Computed values

Q: What does scalar-relativistic ωB97M-V give for an isolated pair of neutral Mn and Sn atoms (lowest electronic state found, spin-unrestricted) (remark: unlike r2SCAN's)?
A: The net number of unpaired spins at a separation of 1 Å is 3, the net number of unpaired spins at a separation of 1.2 Å is 1, the net number of unpaired spins at a separation of 1.4 Å is 1, the net number of unpaired spins at a separation of 1.5 Å is 3 and the net number of unpaired spins at a separation of 1.6 Å is 3.

Q: What does scalar-relativistic CCSD(T) give for the selenium–tantalum neutral-atom pair in isolation (lowest electronic state found, unrestricted calculation) (remark: unlike r2SCAN's)?
A: The net number of unpaired spins at a separation of 1.4 Å is 1.